* trigonal Al4Se3S (P3m1), Ge-on-Al substitution (Ge_Al) (site 4 of 4), substituted fraction x = 1/16: LDA (remark: doubtful: it includes the strain energy of another functional's geometry) substitution energy 1.65 eV
* triclinic NaLiSc4Au2O8 (P-1): SevenNet-l3i5 (machine-learned potential) formation energy -2.53 eV/atom
* HfZrGe2O8 (I-4m2): LDA formation energy -2.99 eV/atom
* (110) B1 HfN surface, 9.5 Å thin film: PBE work function 3.55 eV [measured: HfN (Fm-3m): work function 3.7 eV]
* (100) monoclinic PtNiGeSi surface (P2_1), 14.6 Å thin film: r2SCAN (remark: doubtful: it includes the strain energy of another functional's geometry) surface energy 0.69 J/m2
* (010) orthorhombic Mg2ZnO3 surface (Immm), 8.6 Å thin film: r²SCAN+rVV10 surface energy 1.19 J/m2
* (001) tetragonal TaSi2 surface (I4/mmm), 4.1 Å thin film: RPBE work function 4.36 eV [measured: TaSi2 (P6222): work function 4.71 eV (298 K)]
* (110) Heusler VMn2Al surface (Fm-3m), 6.2 Å thin film: LDA (remark: doubtful) work function 4.81 eV
* BN, 2D sheet: PBE electron affinity 1.16 eV
* orthorhombic Sb2S3 (Pnma), 2D sheet, 1 layer thick: PBE+D3(BJ) mean distance to the nearest neighbour 2.527 Å, height between the outermost atoms 5.141 Å, lattice constant a 3.824 Å, lattice constant b 10.59 Å
* monoclinic InGaAl3Sb5 (Cm): r2SCAN mean distance from Ga to its 4 nearest neighbours 2.668 Å, mean distance from In to its 4 nearest neighbours 2.812 Å
* orthorhombic CoCrS2Br2 (Pmm2), 2D sheet, 1 layer thick: LDA (remark: doubtful: it includes the strain energy of another functional's geometry) formation energy -0.65 eV/atom